Computed values

compound & theory & d(Rh_ads–Al_surf), shortest [Å] & minimum Rh-Rh bond length between adsorbate and surface [Å] & d(I_ads–Rh_surf), shortest [Å] & length of the Rh–I bond in the adsorbed state [Å] \\
\hline
adsorbed RhI on Al/Rh-terminated RhAl(110) & rev-vdW-DF2 & 2.31 & 2.79 & 2.83 & 2.68 \\